First-principles data

film of fcc Ac(111) on hexagonal K3Sb(0001) by r2SCAN+rVV10 → shortest distance across 3.62 Å, interface dipole 1.75 eV
film of orthorhombic CoB(110) on orthorhombic Zn2SnO4(001) [spinel (100)], coincidence cell 3 by r2SCAN+rVV10 → shortest distance across 1.35 Å, interface dipole 0.855 eV
film of body-centered tetragonal In(110) on tetragonal SnO2(100), coincidence cell 4 by r2SCAN+rVV10 → shortest distance across 2.16 Å, interface dipole -1.82 eV
film of SnSe(010) [Cmcm] on 6H SiC(10-10) by r2SCAN+rVV10 → shortest distance across 2.22 Å, interface dipole -1.06 eV
film of rhombohedral Ti8C5(0001) on cubic Li2S(111) by r2SCAN+rVV10 → shortest distance across 2.57 Å, interface dipole 3.57 eV
Pm-3m PrMg(100) on C2/m As2Te3(100) by r2SCAN+rVV10 → shortest distance across 2.66 Å, interface dipole -2.11 eV
Cmc21 SrBi2Ta2O9(100) on Fd-3m C(100), fit 2 by r2SCAN+rVV10 → shortest distance across 1.23 Å
film of pyrite-type PdAs2(100) on orthorhombic Zn2SnO4(001) [spinel (100)] by r2SCAN+rVV10 → shortest distance across 1.86 Å, interface dipole 1.03 eV
film of cubic RuAl(110) on tetragonal CdGeAs2(101) by r2SCAN+rVV10 → shortest distance across 2.40 Å, interface dipole 0.420 eV
film of hexagonal La(0001) on cubic BAs(110) by r2SCAN+rVV10 → shortest distance across 2.49 Å, interface dipole -1.75 eV
film of CsCl-type NdCd(111) on hexagonal GaN(10-10), coincidence cell 2 by r2SCAN+rVV10 → shortest distance across 2.32 Å, interface dipole -1.77 eV
film of rhombohedral HgIn(01-12) on cubic Si(111), coincidence cell 2 by r2SCAN+rVV10 → shortest distance across 2.55 Å
film of trigonal GeO2(10-10) on wurtzite-derived Zn2PN3(100) by r2SCAN+rVV10 → shortest distance across 1.85 Å
Pm-3m Ni3Si(111) on P-3m1 Ge2Sb2Te5(0001) by r2SCAN+rVV10 → shortest distance across 2.54 Å, interface dipole 0.818 eV
I4/mmm In(101) on Fm-3m BaO(100) by r2SCAN+rVV10 → shortest distance across 2.37 Å, interface dipole 2.60 eV
Fm-3m LiCl(100) on P41212 SiO2(100), fit 2 by r2SCAN+rVV10 → shortest distance across 1.76 Å
film of orthorhombic SrSn(010) on cubic ZnSe(110) by r2SCAN+rVV10 → shortest distance across 2.96 Å, interface dipole -2.11 eV
film of cubic ZrB12(100) on tetragonal ZrO2(001) by r2SCAN+rVV10 → shortest distance across 1.43 Å, interface dipole -0.180 eV
P63/mmc Ti2AlN(0001) on P42/ncm AuI(001) by r2SCAN+rVV10 → shortest distance across 3.38 Å, interface dipole 0.135 eV
film of fcc Rh(110) on cubic ZnS(110) by r2SCAN+rVV10 → shortest distance across 2.21 Å, interface dipole -0.380 eV
film of L12 NbIr3(110) on cubic BAs(110) by r2SCAN+rVV10 → shortest distance across 2.03 Å, interface dipole -0.342 eV
film of hexagonal NbSi2(10-10) on cubic BeS(110) by r2SCAN+rVV10 → shortest distance across 2.39 Å, interface dipole -1.06 eV
I4/mmm In(001) on F-43m GaN(100), fit 2 by r2SCAN+rVV10 → shortest distance across 2.20 Å, interface dipole 0.146 eV
Pmmn Cu3Sn(001) on Fm-3m NaBr(100) by r2SCAN+rVV10 → shortest distance across 3.02 Å, interface dipole 0.756 eV